Calculations on orthorhombic ZrTaGe2O8 (Pmm2) with r2SCAN+rVV10 (remark: doubtful) yield a mean density of states in a window of roughly ±0.4 eV centred on EF of 0.167 states/eV per atom.
Calculations on trigonal Sn6S (P-31c) with DFT-LDA (remark: doubtful) yield a mean density of states in a window of roughly ±0.4 eV centred on EF of 0.503 states/eV per atom.